formula, space group, system, method, remark, result
B2 rhodium aluminide, -, -, mBEEF, -, density of states within about 0.4 eV of the Fermi level 0.319 states/eV per atom
Fe₃Co₄Al, P4/mmm, "substitutional tin impurity at the aluminum site, 1 in every 4 substituted", r2SCAN, -, density of states within about 0.4 eV of the Fermi level 0.237 states/eV per atom; spin polarisation near the Fermi level 23.20 %; net spin moment of the cell 60.72 μB; largest spin moment on one atom 3.110 μB
Ti₂Se₃, R3̄, -, PBEsol, -, density of states within about 0.4 eV of the Fermi level 0.649 states/eV per atom
Ga₅N₄As, R3m, -, AM05, -, density of states within about 0.4 eV of the Fermi level 0.105 states/eV per atom
In₃Sn₅, Pmmm, "neutral tin antisite on the indium site (next to 2 In and 10 Sn), periodic cell with 32 atoms", HSE06, -, density of states within about 0.4 eV of the Fermi level 0.459 states/eV per atom
Ti₅Ru₈Al₃, P2/m, "neutral ruthenium antisite on the titanium site (next to 1 Al, 8 Ru and 5 Ti), periodic cell with 32 atoms", r2SCAN+rVV10, -, density of states within about 0.4 eV of the Fermi level 0.477 states/eV per atom
Cr5S8, C2/m, "neutral N interstitial, 26-atom cell", r2SCAN, "not the ground state; doubtful: the cells may be in different spin or electronic states, so their differences needn't come from the stated change", density of states within about 0.4 eV of the Fermi level 0.253 states/eV per atom; spin polarisation near the Fermi level 84.43 %
Ti₄Fe₃Ni, Pmmm, "substitutional tantalum impurity at the titanium site (next to 8 Fe), 1 in every 16 substituted", LDA, -, density of states within about 0.4 eV of the Fermi level 0.875 states/eV per atom